At the PBE level, an isolated sheet of ordered W₀.₅Mo₀.₅Te₂ shows a lowest optical-branch frequency at the BZ center (negative for an imaginary mode) of 70.85 1/cm.
At the LDA level, AlInN2 (R-3m) (+1.5% uniaxial strain along [0001]) shows a lowest optical-branch frequency at the BZ center (negative for an imaginary mode) of 180.2 1/cm and a mean clamped-ion dielectric constant of 7.213.
According to PET-OMAD-S (machine-learned potential), MgPbAs2 (P3m1) has a lowest optical-branch frequency at the BZ center (negative for an imaginary mode) of 40.83 1/cm.
According to MACE-MPA-0 (machine-learned potential), GaAlBN3 (C2221) has a lowest optical-branch frequency at the BZ center (negative for an imaginary mode) of 189.3 1/cm.
According to GFN1-xTB (tight binding), GeSi3 (P2/m) (-0.5% uniaxial strain along [100]) has a lowest optical-branch frequency at the BZ center (negative for an imaginary mode) of 67.43 1/cm.
At the PET-OMat-S (machine-learned potential) level, PtPdNi2Ge4 (Pm) shows a lowest optical-branch frequency at the BZ center (negative for an imaginary mode) of 70.75 1/cm.
At the Tersoff (force field) level, ordered Ge₀.₇₅Si₀.₂₅ (P3m1, #156) (biaxially strained by +0.75% in the (0001) plane) shows a lowest optical-branch frequency at the BZ center (negative for an imaginary mode) of 73.21 1/cm.
According to PBEsol, CrAgS₂ (R3m, #160) has a lowest optical-branch frequency at the BZ center (negative for an imaginary mode) of 43.30 1/cm.
At the LDA level, ordered Sn₀.₂₅Si₀.₇₅ (P3m1, #156) shows a lowest optical-branch frequency at the BZ center (negative for an imaginary mode) of 50.07 1/cm.
At the SevenNet-l3i5+D3(BJ) (machine-learned potential) level, ordered Cd₀.₅Hg₀.₅Se (P-4m2, #115) (biaxially strained by +1% in the (001) plane) shows a lowest optical-branch frequency at the BZ center (negative for an imaginary mode) of 24.78 1/cm.
At the PBEsol level, SnSiO4 (Cmmm) (+0.5% biaxial strain in the (001) plane) shows a lowest optical-branch frequency at the BZ center (negative for an imaginary mode) of 138.3 1/cm and a mean clamped-ion dielectric constant of 4.099.
At the MACE-MPA-0 (machine-learned potential) level, NiAu₂Fe (P4/mmm, #123) (remark: not the ground state) shows a lowest optical-branch frequency at the BZ center (negative for an imaginary mode) of 78.44 1/cm.
According to r2SCAN, Al₂InN₃ (P3m1, #156) has a lowest optical-branch frequency at the BZ center (negative for an imaginary mode) of 111.6 1/cm and a mean clamped-ion dielectric constant of 5.166.
At the PBE level, In₄P₂AsSb (R3m, #160) shows a lowest optical-branch frequency at the BZ center (negative for an imaginary mode) of 30.56 1/cm.
At the MACE-MPA-0 (machine-learned potential) level, CoFe₂Cr (I4/mmm, #139) shows a lowest optical-branch frequency at the BZ center (negative for an imaginary mode) of 105.6 1/cm.
At the MEAM (force field) level, B2 CoFe (Pm-3m) (-3.6% biaxial strain in the (001) plane) shows a lowest optical-branch frequency at the BZ center (negative for an imaginary mode) of 279.8 1/cm.
At the PET-MAD-S 1.6 (machine-learned potential) level, AgLi₂HF₂ (P-3m1, #164) shows a lowest optical-branch frequency at the BZ center (negative for an imaginary mode) of 75.31 1/cm.
According to MACE-MPA-0 (machine-learned potential), CdZnSeTe (R3m) has a lowest optical-branch frequency at the BZ center (negative for an imaginary mode) of 35.28 1/cm.
According to PBEsol, ScCu2InO4 (P-3m1) (-1% biaxial strain in the (0001) plane) has a lowest optical-branch frequency at the BZ center (negative for an imaginary mode) of 43.83 1/cm.
At the GFN1-xTB (tight binding) level, ordered Ga₀.₈Al₀.₂P (I-4, #82) shows a lowest optical-branch frequency at the BZ center (negative for an imaginary mode) of 99.38 1/cm.
According to SevenNet-l3i5 (machine-learned potential), SbAs (R3m, #160) ([11-20], [0001] shear strain component = +4.5%) has a lowest optical-branch frequency at the BZ center (negative for an imaginary mode) of 124.6 1/cm.
Experiment gives unstrained GaS (P63/mmc) a refractive index of 2.715 (at 633 nm). Experiment gives unstrained GaS (hexagonal, P63/mmc) an electronic permittivity of 6.7 (in the basal plane). At the PBE+D3(BJ) level, hexagonal GaS (uniaxial strain ε = +0.75% along [1-100]) shows a lowest optical-branch frequency at the BZ center (negative for an imaginary mode) of 20.67 1/cm, a mean clamped-ion dielectric constant of 6.505 and an isotropically averaged refractive index n(λ → ∞) of 2.550.
According to SevenNet-l3i5 (machine-learned potential), RuTiNb₂O₈ (P2/m, #10) has a lowest optical-branch frequency at the BZ center (negative for an imaginary mode) of 59.76 1/cm.
According to PBEsol, rutile HfO2 (P42/mnm) has a lowest optical-branch frequency at the BZ center (negative for an imaginary mode) of 96.41 1/cm.
At the PBEsol level, wurtz-stannite SnCdLi₂S₄ (biaxially strained by +1.2% in the (001) plane) shows a lowest optical-branch frequency at the BZ center (negative for an imaginary mode) of 42.08 1/cm, a mean clamped-ion dielectric constant of 5.123 and an isotropically averaged refractive index n(λ → ∞) of 2.263.
According to PBEsol, ZnAl (P-6m2, #187) has a lowest optical-branch frequency at the BZ center (negative for an imaginary mode) of 101.7 1/cm.
At the revPBE level, LiPd₃ (Pm-3m, #221) shows a lowest optical-branch frequency at the BZ center (negative for an imaginary mode) of 128.9 1/cm.
According to SevenNet-l3i5 (machine-learned potential), ZrSr₄O₆ (R-3c, #167) has a lowest optical-branch frequency at the BZ center (negative for an imaginary mode) of 67.06 1/cm.
In the lab, unstrained ZrCaO3 (orthorhombic perovskite, Pnma) shows a refractive index of 2.05 (at 589 nm, least principal value). At the LDA level, ZrCaO₃ (P3m1, #156) (biaxially strained by -1% in the (0001) plane) shows a lowest optical-branch frequency at the BZ center (negative for an imaginary mode) of 173.0 1/cm, a mean clamped-ion dielectric constant of 4.660, an isotropically averaged refractive index n(λ → ∞) of 2.159 and a signed birefringence (nε − nω) of -0.065.
At the PBEsol level, ordered Ga₀.₂Al₀.₈Sb (Imm2, #44) shows a lowest optical-branch frequency at the BZ center (negative for an imaginary mode) of 48.39 1/cm.
At the EAM (force field) level, Co2Ni2Ag (R-3m) shows a lowest optical-branch frequency at the BZ center (negative for an imaginary mode) of 60.70 1/cm.
According to PET-OMat-S (machine-learned potential), InAg2BiSb2 (R3m) has a lowest optical-branch frequency at the BZ center (negative for an imaginary mode) of 21.57 1/cm.